{"compound": "Ti", "space_group": "P63/mmc", "system": "cleavage on the (10-11) plane, cut between atomic planes 1.86 Å apart", "method": "DFT-r2SCAN", "remark": "in r2SCAN the structure is unstable, or nearly so, even before it's strained", "surface broken bond density Db [per nm²]": 45.1, "elastic stiffness C′_33 (x′_3 along the plane normal) [GPa]": 187}
{"compound": "TaN", "space_group": "P-62m", "system": "Cd migration by the vacancy mechanism, on Ta's site, paired with a vacancy of Ta", "method": "DFT-r2SCAN", "q_Bader(Cd) at the transition state [e]": 1.07, "transition-state cadmium magnetic moment [μB]": 0, "relaxation volume ΔV_rel at the transition state [Å³]": 4.7, "d_min(Cd-N) at the TS [Å]": 2.26, "d_min(Cd-Ta) at the TS [Å]": 2.92}
{"compound": "gaseous HfCl3(OiPr)", "system": "name: trichloro(isopropoxo)hafnium", "method": "G0W0@ωB97X-D3(BJ)//ωB97X-D3(BJ)", "remark": "not checked against measurements", "electron binding energy of occupied level 13, numbered downward from the highest with degenerate levels taken together [eV]": 17.1, "electron binding energy of occupied level 14, numbered downward from the highest with degenerate levels taken together [eV]": 20.1, "electron binding energy of occupied level 15, numbered downward from the highest with degenerate levels taken together [eV]": 23.1, "electron binding energy of occupied level 16, numbered downward from the highest with degenerate levels taken together [eV]": 24.5, "electron binding energy of occupied level 17, numbered downward from the highest with degenerate levels taken together [eV]": 25.0, "electron binding energy of occupied level 18, numbered downward from the highest with degenerate levels taken together [eV]": 30.9}
{"compound": "amorphous In-Zn-O with In:Zn = 5:1", "system": "O atom (bonded to 4 In; 2.61 Å from the defect) at an O vacancy (charge +2; the missing O was bonded to 3 In; nearest metals In at 2.3 Å, In at 2.5 Å, In at 2.8 Å, In at 3.2 Å and In at 3.2 Å)", "method": "DFT-r2SCAN", "remark": "such values missed their lab check; a learned potential made the glass; the sign means little, as η is near 1", "C_Q(¹⁷O) [MHz]": -3.30, "quadrupolar asymmetry parameter ηQ": 0.90}
{"compound": "gaseous In(SH)", "system": "name: (sulfanyl)indium", "method": "binary-encounter-Bethe (BEB) theory on G0W0 levels//ωB97X-D3(BJ)", "remark": "not checked against measurements", "total electron impact ionisation cross-section at 10 eV [Å²]": 0.569, "total electron impact ionisation cross-section at 12 eV [Å²]": 1.52, "total electron impact ionisation cross-section at 15 eV [Å²]": 3.14, "total electron impact ionisation cross-section at 20 eV [Å²]": 5.25, "total electron impact ionisation cross-section at 30 eV [Å²]": 7.68, "total electron impact ionisation cross-section at 50 eV [Å²]": 9.29}
{"compound": "lone Pd adatom at a square-microfaceted A step on Au(111)", "method": "DFT-PBEsol", "remark": "the same calculation in r2SCAN+rVV10 missed its lab check on barriers", "Ea for hopping on the upper terrace [eV]": 0.142, "activation energy for adatom hopping along the foot of the step [eV]": 0.649, "E_hop for descent over the step (from the upper edge) [eV]": 0.599, "EES (hopping), descent saddle relative to terrace saddle [eV]": 0.368, "interlayer diffusion barrier by the exchange (push-out) mechanism, from the upper step edge [eV]": 0.221, "EES (exchange), descent saddle relative to terrace saddle [eV]": -0.010}
{"compound": "initially bare β-Si3N4(10-10), then modified (added HF: 0.8 per nm²)", "system": "recoil ejection of NH from the surface, 9.198 eV center-of-mass recoil of NH along the outward normal, with its N atom 2.06 Å below the highest atom and 2 N-Si bonds to the substrate, cell area 1.32 nm², T = 0 K, one trajectory", "method": "r2SCAN molecular dynamics", "increase in potential energy at t = 5.15 fs [eV]": 2.22, "increase in potential energy at t = 11.48 fs [eV]": 4.81, "increase in potential energy at t = 21.35 fs [eV]": 6.96, "increase in potential energy at t = 34.05 fs [eV]": 7.25, "increase in potential energy at t = 51.27 fs [eV]": 6.94, "increase in potential energy at t = 71.26 fs [eV]": 7.22}
{"compound": "Ni at the Σ9 (114)[1-10] symmetric tilt grain boundary in fcc Cu", "system": "one solute atom per 1.08 nm²", "method": "RPBE", "remark": "only its sign in r2SCAN was checked against measurements", "solute-induced change in the work of separation per solute atom in the Rice-Wang model, lowest-energy site on either fracture surface (negative = embrittling) [eV]": 0.06}
{"compound": "wurtzite GaN", "space_group": "P63mc", "system": "Sn on Ga's site next to interstitial F, charge 0, Cs symmetry, local vibrational mode: the 4th highest of 6, mainly a stretch of Sn-F, in a phonon gap", "method": "DFT-r2SCAN", "kinetic energy distribution (KED) fraction for the more strongly contributing of 2 N atoms located 2.48 Å from the defect F": 0.03, "KE(N)/KE(mode) for N at 2.48 Å from defect F (lower ratio of 2 such atoms)": 0.02, "polar angle θ of the displacement relative to c (defect F) [deg]": 70}
{"compound": "hawleyite (CdS)", "system": "Bi-on-S substitution", "method": "DFT-r2SCAN", "QTAIM charge of the Bi atom with the defect in the +5 charge state [e]": 1.25, "QTAIM charge of the Bi atom with the defect in the +3 charge state [e]": 0.58, "QTAIM charge of the Bi atom with the defect in the +1 charge state [e]": -0.10, "QTAIM charge of the Bi atom with the defect in the 0 charge state [e]": -0.33, "QTAIM charge of the Bi atom with the defect in the -1 charge state [e]": -0.53}
{"compound": "clean monoclinic ZrO2(-111) surface", "system": "gain peak (mostly the C-H stretch of CH3 bonded to N; the higher in wavenumber of 2 such) in the infrared difference spectrum (after less before, reacting groups only, field normal to the surface, 20 cm-1 line width) of the step SiMe3(NMe2) → SiMe3* + NMe2*, cell area 1.3 nm²", "method": "r2SCAN+rVV10", "remark": "not checked against measurements; the product may have lower forms", "IR intensity gain per cell, expressed as a single line of equal peak height [km/mol]": 33}
{"compound": "(001)-oriented polar orthorhombic Hf0.5Zr0.5O2 (space group Pca2_1) between short-circuited (110)-oriented molybdenum electrodes", "system": "8 cation planes thick, ordered alloy, bcc Mo strained to fit the film, abrupt single-domain model, polarization counted from cubic fluorite, with Ta in place of all the outermost cations and 1/2 O added for each outermost cation at its top interface, at the bottom electrode", "method": "RPBE on r2SCAN+rVV10 geometries", "remark": "the same calculation in r2SCAN+rVV10 missed its lab check; includes any change in the interface's bonding", "n-type SBH difference between polarization states (away from minus toward the electrode) [eV]": 0.09}
{"compound": "bare Ta(110)", "system": "reaction C5H5* + H* → CpH (ligand's removal by adsorbed hydrogen; following CpH → C5H5* + H*), 1.23 nm² cell", "method": "rev-vdW-DF2//r2SCAN+rVV10", "remark": "not checked against measurements; its electronic state is in doubt", "backward barrier from the adsorbed products [eV]": 0.15}
{"compound": "Al3Hf", "space_group": "I4/mmm", "system": "free-standing 0.62 nm diameter [100] nanowire, D022 structure, 7 atoms per repeat, as Al5Hf2", "method": "DFT-r2SCAN", "remark": "this method missed its lab check on elements' work functions; magnetic here, unlike the bulk, perhaps spuriously", "work function Φ [eV]": 3.67}
{"compound": "GaSb", "system": "Co-on-Ga substitution, defect charge -1, spin moment 3 μB, concentration 1·10²⁰ cm⁻³, neglecting scattering by free electrons and holes", "method": "r2SCAN + T-matrix and Boltzmann transport", "remark": "this method missed its lab check on dopants that give free carriers; the defect's scattering is probably a little low; leaves out scattering by the defect's spin or reorientation", "average inverse relaxation time for phonon-defect scattering at 0.5 THz (force-constant change ΔK only) [ns⁻¹]": 0.036, "average inverse relaxation time for phonon-defect scattering at 1 THz (force-constant change ΔK only) [ns⁻¹]": 0.75, "average inverse relaxation time for phonon-defect scattering at 1.5 THz (force-constant change ΔK only) [ns⁻¹]": 7.9, "average inverse relaxation time for phonon-defect scattering at 2 THz (force-constant change ΔK only) [ns⁻¹]": 14, "average inverse relaxation time for phonon-defect scattering at 3 THz (force-constant change ΔK only) [ns⁻¹]": 3.1}
{"compound": "the aqueous cleavage of the Si-C bond of SiF3-CH2NH2 (a cluster model of a low-k film, as made or after a plasma) by OH⁻", "system": "3 further explicit waters, etchant at 1 mol/L, associative path", "method": "LC-ωPBE-D3(BJ)/SMD//B3LYP-D4", "remark": "this method missed its lab check", "Gibbs free energy of the product complex relative to the separated reactants at 25 °C [kJ mol⁻¹]": -168.4}
{"compound": "reactant complex of the gas-phase oxidative addition Rh(EtCp)(CO) + H2O → RhH(EtCp)(OH)(CO)", "system": "spin multiplicity 1", "method": "PW6B95-D3(BJ)//ωB97X-D3(BJ)", "remark": "not checked against measurements", "H(298 K) − ΣH(free reactants, 298 K) [kJ mol⁻¹]": -65.2}
{"compound": "aqueous-phase scission of the silicon–oxygen bond in Si(OSiH3)3-OSiH3 (a molecular model for SiO2) by the H2F3⁻ ion", "system": "1 M etchant, 3 more waters treated explicitly, associative channel", "method": "ωB97M-V/SMD//B3LYP-D4", "remark": "this method missed its lab check", "product complex (PC) electronic energy relative to infinitely separated reactants [kJ mol⁻¹]": -44.9}
{"compound": "bare Ir(111)", "system": "ordered monolayer of the thiol C11H24OS (R-SH → RS* + ½ H2, R = 11-hydroxyundecyl), 5.24 molecules per nm², 1 per cell", "method": "optB88-vdW on rev-vdW-DF2 geometries", "remark": "not checked against measurements; noisy by about 0.05 eV", "work function of the surface without the monolayer [eV]": 5.77}
{"compound": "SrF2(111)", "system": "reaction Sr* + 2 F* + SiI4(g) → Sr vacancy + SrFI(g) + SiFI3(g) at a top Sr atom (originally bonded to 7 F), 1.29 nm² cell", "method": "RPBE//r2SCAN+rVV10", "remark": "r2SCAN+rVV10 missed its lab check on which materials etch", "energy of the overall reaction per atom removed [eV]": 4.19}
{"compound": "anosovite-type Ta3N5", "system": "K-on-Ta substitution, 8f Wyckoff site, 6 N neighbours, mean distance 2.09 Å", "method": "DD-RSH-CAM", "remark": "a charge may not be stable", "(4+/3+) thermodynamic transition level above the valence band edge [eV]": 0.42, "(4+/3+) thermodynamic transition level below the conduction band edge [eV]": 1.89, "(3+/2+) thermodynamic transition level above the valence band edge [eV]": 0.42, "(3+/2+) thermodynamic transition level below the conduction band edge [eV]": 1.89}
{"compound": "a C dangling bond (backed by three Si, a C adatom over a second-layer C) with B in place of the C near the interface of SiO2 on the polar faces of 4H-SiC", "system": "0.4 Å into the amorphous SiO2 from interface 1, the Si face, (0001), of 4H-SiC against SiO2", "method": "HISS", "remark": "one site in one model; one charge is only metastable; the same calculation in HSE06 missed its lab check", "ε(0/-1) − E_VBM, 4H-SiC [eV]": 4.35}
{"compound": "Co(132) slab", "space_group": "#225", "system": "off-cut from (111), not reconstructed", "method": "r2SCAN+rVV10 on rescaled PBEsol geometries", "remark": "not checked against measurements", "workfunction [eV]": 4.6, "experiment": "Co (fcc, Fm-3m): work function = 5 eV"}
{"compound": "Si-O hydrolysis step in acidic wet etching of SiO2 (modeled by the Si(OH)2F-OSi(OH)3 cluster) with aqueous H3O⁺", "system": "1 M etchant, 4 more waters treated explicitly, associative channel", "method": "ωB97M-V/SMD//B3LYP-D4", "remark": "this method missed its lab check; probably too high, as the hydronium must stay beside the bond", "Gibbs free energy of the reactant complex relative to the separated reactants at 25 °C [kJ mol⁻¹]": 15.7, "ΔG_TS1 relative to the sum of the isolated reactants (Si–O bond making, T = 25 °C) [kJ mol⁻¹]": 45.8, "second-intermediate free energy referenced to the free reactants (adduct, 25 °C) [kJ mol⁻¹]": 58.6, "Gibbs free energy of TS3 (H transfer) relative to the separated reactants at 25 °C [kJ mol⁻¹]": 68.2, "relative Gibbs energy of intermediate 3 (adduct, 25 °C, separated reactants = 0) [kJ mol⁻¹]": 63.8, "Gibbs free energy of the fourth transition state (Si-O bond cleavage) relative to the separated reactants at 25 °C [kJ mol⁻¹]": 64.2}